{"formula": "ordered AlTe0.5Se0.5", "sg": "R3m, rhombohedral", "xc": "PBE+D3(BJ)", "formation enthalpy [eV atom⁻¹]": -0.44}
{"formula": "NaLuPd6O8", "sg": "Pm-3, cubic", "xc": "WC", "remark": "doubtful: it includes the strain energy of another functional's geometry", "formation enthalpy [eV atom⁻¹]": -1.12}
{"formula": "AgNi2Sn", "sg": "Pmm2, orthorhombic", "xc": "GGA-PBEsol", "formation enthalpy [eV atom⁻¹]": -0.02}
{"formula": "ordered BaZr0.5Ti0.5O3", "sg": "Fm-3m, cubic", "xc": "GGA-PBEsol", "formation enthalpy [eV atom⁻¹]": -3.31}
{"formula": "CdMnSSe", "sg": "R3m, rhombohedral", "xc": "GGA-PBEsol", "formation enthalpy [eV atom⁻¹]": -0.42}
{"formula": "NiGe", "sg": "Pmmn, orthorhombic", "xc": "r2SCAN meta-GGA", "remark": "doubtful: it includes the strain energy of another functional's geometry", "formation enthalpy [eV atom⁻¹]": -0.14}
{"formula": "WSiC2", "sg": "P3m1, trigonal", "case": "P3m1-type order, 38% pairs of dissimilar atoms", "xc": "GGA-PBEsol", "formation enthalpy [eV atom⁻¹]": 0.25}
{"formula": "ordered Ge0.5Si0.5S2", "sg": "I-4, tetragonal", "xc": "GGA-PBE", "remark": "doubtful: it includes the strain energy of another functional's geometry", "formation enthalpy [eV atom⁻¹]": -0.47}
{"formula": "PbSnSTe", "sg": "Amm2, orthorhombic", "xc": "DFT-LDA", "remark": "doubtful: it includes the strain energy of another functional's geometry", "formation enthalpy [eV atom⁻¹]": -0.30}
{"formula": "ScInO3", "sg": "R32, rhombohedral", "case": "R32-type order, 12% pairs of dissimilar atoms", "xc": "MACE-MPA-0 (machine-learned potential)", "formation enthalpy [eV atom⁻¹]": -2.68}
{"formula": "Ti2CrN3", "sg": "C2/c, monoclinic", "xc": "GGA-PBEsol", "formation enthalpy [eV atom⁻¹]": -1.45}
{"formula": "Li2GaVO4", "sg": "C2/m", "xc": "GGA-PBEsol", "formation enthalpy [eV atom⁻¹]": -2.14}
{"formula": "ordered Hf0.75Zr0.25O2", "sg": "P2/m, monoclinic", "xc": "GGA-PBE", "remark": "doubtful: it includes the strain energy of another functional's geometry", "formation enthalpy [eV atom⁻¹]": -3.42}
{"formula": "ZrW3Si4", "sg": "Cmc21, orthorhombic", "xc": "r2SCAN meta-GGA", "formation enthalpy [eV atom⁻¹]": -0.13}
{"formula": "Mn5B2Si", "sg": "I4/mcm", "xc": "WC", "remark": "doubtful: it includes the strain energy of another functional's geometry", "formation enthalpy [eV atom⁻¹]": -0.42}
{"formula": "Sr2HfPbO6", "sg": "P4/m, tetragonal", "xc": "TPSS", "remark": "doubtful: it includes the strain energy of another functional's geometry", "formation enthalpy [eV atom⁻¹]": -2.60}
{"formula": "H2Sb2ZrO6", "sg": "P-3m1, trigonal", "xc": "GGA-PBE", "remark": "doubtful: it includes the strain energy of another functional's geometry", "formation enthalpy [eV atom⁻¹]": -1.18}
{"formula": "In2Al3P2As3", "sg": "Imm2", "xc": "revTPSS", "formation enthalpy [eV atom⁻¹]": -0.35}
{"formula": "ordered W0.5Mo0.5Al5", "sg": "P312, trigonal", "xc": "r2SCAN meta-GGA", "formation enthalpy [eV atom⁻¹]": -0.23}
{"formula": "CsRbLi4Br6", "sg": "C2/m, monoclinic", "xc": "GGA-PBEsol", "formation enthalpy [eV atom⁻¹]": -1.88}
{"formula": "TaNbN2", "sg": "P-62m", "xc": "r2SCAN meta-GGA", "remark": "doubtful: it includes the strain energy of another functional's geometry", "formation enthalpy [eV atom⁻¹]": -1.37}
{"formula": "In2Mn4O9", "sg": "C2/m", "xc": "PBE+U", "formation enthalpy [eV atom⁻¹]": -1.73}
{"formula": "KLuZr2O6", "sg": "Pmm2", "xc": "SCAN", "formation enthalpy [eV atom⁻¹]": -3.45}
{"formula": "ZnSnO3", "sg": "C2/m", "xc": "GGA-PBEsol", "formation enthalpy [eV atom⁻¹]": -1.59}
{"formula": "Mo2TaS5Se", "case": "two-dimensional structure", "xc": "PET-OMat-S (machine-learned potential)", "formation enthalpy [eV atom⁻¹]": -0.92}
{"formula": "VTiCN", "sg": "P4/mmm, tetragonal", "xc": "SevenNet-0 (machine-learned potential)", "formation enthalpy [eV atom⁻¹]": -1.01}
{"formula": "MgHg5S3Se3", "sg": "Pm", "xc": "GGA-PBE", "remark": "doubtful: it includes the strain energy of another functional's geometry", "formation enthalpy [eV atom⁻¹]": -0.37}
{"formula": "Bi3Sb2Te5", "sg": "R-3m, rhombohedral", "xc": "PET-OMAD-S (machine-learned potential)", "formation enthalpy [eV atom⁻¹]": -0.07}
{"formula": "PdAu2Ag2Sb", "sg": "P-4m2, tetragonal", "xc": "DFT-LDA", "formation enthalpy [eV atom⁻¹]": 0.17}
{"formula": "ordered Mg0.5Cd0.5Te", "sg": "I-42d, tetragonal", "xc": "GGA-PBE", "formation enthalpy [eV atom⁻¹]": -0.67}
{"formula": "AuCu2", "sg": "Fd-3m", "xc": "PET-OMat-S (machine-learned potential)", "formation enthalpy [eV atom⁻¹]": 0.01}
{"formula": "HfNb2O6", "sg": "C222, orthorhombic", "xc": "LAK", "remark": "doubtful: it includes the strain energy of another functional's geometry", "formation enthalpy [eV atom⁻¹]": -2.86}